Calculated properties

- InGaZnO₄ (amorphous), Ga atom (neighbours O at 1.88, 1.91 and 1.96 Å; H at 1.67 and 1.77 Å; nearest metal Zn at 3.04 Å; 1.67 Å from the defect) at an O vacancy holding two H (charge 0; as two H on metals; the missing O was bonded to 3 In and 1 Ga; nearest metals Ga at 1.7 Å, In at 2.1 Å, In at 2.3 Å, In at 2.6 Å and Zn at 3.4 Å): LAK ΔSCF on r²SCAN geometries (remark: not checked against measurements; a learned potential made the glass) Ga 2p binding energy relative to the average for gallium in the defect-free film 0.28 eV
- Ga₂O₃ (amorphous), Ga atom (neighbours O at 1.86, 1.88 and 1.90 Å; H at 1.56 Å; nearest metal Ga at 2.90 Å; 1.56 Å from the defect) at an O vacancy holding two H (charge 0; as two H on metals; the missing O was bonded to 3 Ga; nearest metals Ga at 1.7 Å, Ga at 1.9 Å, Ga at 2.1 Å, Ga at 2.9 Å and Ga at 3.2 Å): r²SCAN ΔSCF (remark: not checked against measurements; a learned potential made the glass) Ga 2p binding energy relative to the average for gallium in the defect-free film 0.43 eV